Crystal  Symmetry  System  Theory  Remark  Result
Li<sub>2</sub>VNbO<sub>6</sub>  P4/m, no. 83  cell parameters taken from Li<sub>2</sub>TaNbO<sub>6</sub>  r2SCAN meta-GGA  doubtful  hole conductivity effective mass (directional harmonic mean) 1.834 m_e
Li<sub>2</sub>NbVF<sub>6</sub>  R3, no. 146  [0001]–[11-20] shear strain: +3.38%  GGA-PBEsol  doubtful  hole conductivity effective mass (directional harmonic mean) 2.952 m_e; strain energy 1.397 meV atom⁻¹; shear stress τ 1.345 GPa
ZrSn3Se8  P-3m1  -0.75% biaxial strain in the (0001) plane  r2SCAN meta-GGA  -  hole conductivity effective mass (directional harmonic mean) 0.548 m_e
zirconium silicate (ZrSiO<sub>4</sub>)  F-43m, no. 216  -  GGA-PBE  doubtful  hole conductivity effective mass (directional harmonic mean) 2.077 m_e
W3MoO12  I4mm  at 12 GPa  GGA-PBEsol  doubtful  hole conductivity effective mass (directional harmonic mean) 1.603 m_e
ordered Ga<sub>0.75</sub>Al<sub>0.25</sub>N  Cm, no. 8  -  DFT-LDA  -  hole conductivity effective mass (directional harmonic mean) 0.508 m_e
CdZnTe2  P-4m2  -  revTPSS  -  hole conductivity effective mass (directional harmonic mean) 0.193 m_e
Sn<sub>2</sub>HfGeN<sub>4</sub>  Cm, no. 8  uniaxial strain ∥ [100]: +1.5%  GGA-PBE  -  hole conductivity effective mass (directional harmonic mean) 0.593 m_e; strain energy 1.475 meV atom⁻¹; uniaxial stress (+ tensile, − compressive) 2.102 GPa
barium aluminum tantalate (Ba<sub>2</sub>AlTaO<sub>6</sub>)  P4/mmm, no. 123  -  GGA-PBE  doubtful  hole conductivity effective mass (directional harmonic mean) 1.514 m_e
Sr<sub>3</sub>HfTi<sub>2</sub>O<sub>9</sub>  P4/mmm, no. 123  under 12 GPa pressure  GGA-PBE  doubtful  hole conductivity effective mass (directional harmonic mean) 1.268 m_e
ordered Sc<sub>0.8</sub>In<sub>0.2</sub>N  I4/m, no. 87  -  optB88-vdW  -  hole conductivity effective mass (directional harmonic mean) 0.446 m_e
SiGe<sub>2</sub>N<sub>4</sub>  P2<sub>1</sub>/m, no. 11  (010)-plane biaxial strain: +3%  GGA-PBEsol  doubtful  hole conductivity effective mass (directional harmonic mean) 2.950 m_e
ordered Ge<sub>0.5</sub>Sn<sub>0.5</sub>Si<sub>2</sub>N<sub>4</sub>  P1, no. 1  uniaxial strain ∥ [100]: -2.4%  GGA-PBEsol  doubtful  hole conductivity effective mass (directional harmonic mean) 1.191 m_e
La2Y2N3F3  Pm  +0.8% uniaxial strain along [001]  GGA-PBE  -  hole conductivity effective mass (directional harmonic mean) 1.264 m_e; strain energy 0.307 meV atom⁻¹; uniaxial stress (+ tensile, − compressive) 0.792 GPa
trigonal CdGeSb₂Se₅  P3m1  +0.5% biaxial strain in the (0001) plane  rev-vdW-DF2  doubtful: the gap is so narrow that the bands may be inverted  hole conductivity effective mass (directional harmonic mean) 0.350 m_e
InGaO<sub>3</sub>  R32, no. 155  +2.4% (0001) biaxial strain, out-of-plane dimension fixed  GGA-PBE  doubtful  hole conductivity effective mass (directional harmonic mean) 2.350 m_e; strain energy 16.69 meV atom⁻¹